First-principles data

[LDA] SrMgZn2Ga2 in P-3m1 (remark: doubtful: it includes the strain energy of another functional's geometry): heat of formation = -0.32 eV/atom
[rVV10] triclinic Si6H16O4P2 in P-1: heat of formation = -0.52 eV/atom
[PET-MAD-S 1.6 (machine-learned potential)] HfZrNb2Ga2 in P4/nmm: heat of formation = -0.47 eV/atom
[r²SCAN] Cr3In in Pm-3n: heat of formation = 0.64 eV/atom
[PBEsol] monoclinic Mg3As2 (trimagnesium diarsenide) in C2/m: heat of formation = -0.59 eV/atom; vs measured: Mg3As2 (phase not stated): formation enthalpy = -440 kJ/mol, or -0.91 eV/atom (298 K, Knudsen effusion mass spectrometry)
[PBEsol] orthorhombic MoW2C in Cmcm: heat of formation = 0.09 eV/atom
[PBEsol] monoclinic ordered RbAuSe0.5S2.5 in C2: heat of formation = -0.46 eV/atom
[r2SCAN+D4] C10H10Cl6IN2P in C2/m: heat of formation = -0.24 eV/atom
[RPA@r2SCAN] cubic BaB6 (barium boride) in Pm-3m: heat of formation = -0.49 eV/atom; vs measured: formation enthalpy = -0.493 eV/atom (298 K)
[TPSS] rhombohedral Ca2LaAg2Al7 in R-3m (remark: doubtful: it includes the strain energy of another functional's geometry): heat of formation = -0.35 eV/atom
[LDA] cubic LiMgPtPb in F-43m (remark: doubtful: it includes the strain energy of another functional's geometry): heat of formation = -0.51 eV/atom
[LDA] tetragonal Ti3W2Rh in I4/mmm, ordered, space group I4/mmm, 56% unlike pairs (remark: doubtful: it includes the strain energy of another functional's geometry): heat of formation = -0.30 eV/atom
[GAM] tetragonal Cs5AgO2Te in P4/mmm: heat of formation = -0.81 eV/atom
[HSE06] Ti2MoCo in Fm-3m (remark: doubtful: it includes the strain energy of another functional's geometry): heat of formation = -0.14 eV/atom
[PET-OMat-S (machine-learned potential)] Ti3VTe6 in R-3: heat of formation = -0.65 eV/atom
[r²SCAN] V2CuGe in Ama2: heat of formation = -0.04 eV/atom
[MACE-MPA-0 (machine-learned potential)] YTiGe in P4/nmm: heat of formation = -0.72 eV/atom
[LDA] trigonal Zn3STe2 in P3m1: heat of formation = -0.35 eV/atom
[HSE06] monoclinic ordered In0.8Ga0.2P0.4As0.6 in Cm (remark: doubtful: it includes the strain energy of another functional's geometry): heat of formation = -0.36 eV/atom
[PBEsol] Zr3Ru3Si2Ge in P-62c: heat of formation = -0.95 eV/atom
[r²SCAN] tetragonal Ga2SiO in I-42d: heat of formation = -0.60 eV/atom
[TM] monoclinic Ag8Al in C2/m: heat of formation = -0.03 eV/atom
[optB86b-vdW] orthorhombic PtPdAgIn in Pmmm (remark: doubtful: it includes the strain energy of another functional's geometry): heat of formation = -0.35 eV/atom
[HSE06] Zr2Hf4TaMoGe4 in I4mm: heat of formation = -0.35 eV/atom
[r²SCAN] monoclinic FePd2PtNi4 in Pm: heat of formation = -0.07 eV/atom
[SevenNet-l3i5 (machine-learned potential)] In2B3N4As in Imm2 (remark: doubtful: it includes the strain energy of another functional's geometry): heat of formation = -0.10 eV/atom
[r2SCAN+rVV10] rhombohedral PtIr2Ge4 in R-3m: heat of formation = -0.29 eV/atom
[BEEF-vdW] monoclinic Pd3Au2Ga2 in C2/m: heat of formation = -0.37 eV/atom
[optB88-vdW] monoclinic ZrTaSnS6 in Cm: heat of formation = -1.17 eV/atom
[RPA@r2SCAN] tetragonal Ag2InBS4 in I-4: heat of formation = -0.52 eV/atom
[PBEsol] Hf2Fe3Ni4 in C2/m: heat of formation = -0.38 eV/atom
[LDA] rhombohedral ScGe3O6H3 in R3m (remark: doubtful: it includes the strain energy of another functional's geometry): heat of formation = -1.58 eV/atom